formula; symmetry; system; theory; result
Cu2MnGa; Fm-3m; -; PBEsol; "volumetric mass density 8.300 g/cm^3; average distance from each atom to its closest neighbor 2.538 angstrom; unit-cell parameter a 5.862 angstrom; average nearest-neighbor distance at the 8-coordinate Cu site 2.538 angstrom"
Fe6PtPd; Fm-3m; +0.5% uniaxial strain along [001]; PBEsol; "volumetric mass density 10.68 g/cm^3; average distance from each atom to its closest neighbor 2.590 angstrom; distance from palladium to the closest atom in its first coordination shell 2.590 angstrom; longest Pd bond length in the first coordination shell 2.599 angstrom; average Poisson strain -0.225 %"